Simulation summary

| Compound | Theory | Remark | n-SBH [eV] | p-SBH [eV] |
|---|---|---|---|---|
| AlP(110)/CuS2 interface | r2SCAN with HSE06 band edges | this method failed its lab check | 0.05 | 2.21 |